{"formula": "ScInAlN3", "sg": "P3m1, #156", "xc": "PBEsol", "lowest optical phonon frequency at Γ (imaginary shown as negative) [cm^-1]": 132.0, "ε_∞ (isotropic average)": 8.212, "average lattice thermal conductivity at 300 K [W/m·K]": 9.449, "in-plane (⊥ c) lattice thermal conductivity at 300 K [W/m·K]": 10.07, "κ_ph ∥ c at 300 K [W/m·K]": 8.206, "lattice thermal conductivity (κ_xx + κ_yy + κ_zz)/3 at 300 K with one isotope per element [W/m·K]": 9.455}
{"formula": "SrGa2SiN4", "sg": "I-42m", "xc": "PET-MAD-S 1.6 (machine-learned potential)", "lowest optical phonon frequency at Γ (imaginary shown as negative) [cm^-1]": 178.1, "average lattice thermal conductivity at 300 K [W/m·K]": 16.11, "in-plane (⊥ c) lattice thermal conductivity at 300 K [W/m·K]": 18.56, "κ_ph ∥ c at 300 K [W/m·K]": 11.21, "lattice thermal conductivity (κ_xx + κ_yy + κ_zz)/3 at 300 K with one isotope per element [W/m·K]": 16.33}
{"formula": "NaRbBi2S4", "sg": "C2", "xc": "r2SCAN", "lowest optical phonon frequency at Γ (imaginary shown as negative) [cm^-1]": 39.79}
{"formula": "AlLaZnIn2", "sg": "I-4m2, #119", "xc": "PET-MAD-S 1.6 (machine-learned potential)", "lowest optical phonon frequency at Γ (imaginary shown as negative) [cm^-1]": 10.62}
{"formula": "Si3C", "sg": "C2/m", "case": "+0.75% biaxial strain in the (001) plane", "xc": "PET-OMat-S (machine-learned potential)", "lowest optical phonon frequency at Γ (imaginary shown as negative) [cm^-1]": 96.06}
{"formula": "Cs2SrMg2S4", "sg": "C2/m, #12", "xc": "HSE06", "lowest optical phonon frequency at Γ (imaginary shown as negative) [cm^-1]": 35.86}
{"formula": "InVO2", "sg": "R-3m, #166", "case": "under +1.5% shear between [0001] and [1-100]", "xc": "PET-OMat-S (machine-learned potential)", "lowest optical phonon frequency at Γ (imaginary shown as negative) [cm^-1]": 39.53}
{"formula": "Al3As2Sb", "sg": "I-4m2, #119", "case": "under biaxial strain of +0.75% in the (110) plane", "xc": "r2SCAN", "lowest optical phonon frequency at Γ (imaginary shown as negative) [cm^-1]": 77.93, "average lattice thermal conductivity at 300 K [W/m·K]": 47.34, "in-plane (⊥ c) lattice thermal conductivity at 300 K [W/m·K]": 54.06, "lattice thermal conductivity (κ_xx + κ_yy + κ_zz)/3 at 300 K with one isotope per element [W/m·K]": 48.35}
{"formula": "CdZnSi2SbP3", "sg": "P1, #1", "case": "at p = 6 GPa", "xc": "PBEsol", "lowest optical phonon frequency at Γ (imaginary shown as negative) [cm^-1]": 51.91}
{"formula": "Ti2NbAu", "sg": "Fm-3m, #225", "xc": "HSE06", "lowest optical phonon frequency at Γ (imaginary shown as negative) [cm^-1]": 161.3}
{"formula": "BaMoF6", "sg": "R-3, #148", "xc": "r2SCAN", "remark": "doubtful: the run may have ended in a false, metastable or unconverged electronic or spin state", "lowest optical phonon frequency at Γ (imaginary shown as negative) [cm^-1]": -672.8}
{"formula": "In2GaAl3N6", "sg": "P3m1, #156", "xc": "PET-OMat-S (machine-learned potential)", "lowest optical phonon frequency at Γ (imaginary shown as negative) [cm^-1]": 60.65, "average lattice thermal conductivity at 300 K [W/m·K]": 59.95, "in-plane (⊥ c) lattice thermal conductivity at 300 K [W/m·K]": 75.47, "κ_ph ∥ c at 300 K [W/m·K]": 28.89, "lattice thermal conductivity (κ_xx + κ_yy + κ_zz)/3 at 300 K with one isotope per element [W/m·K]": 62.51}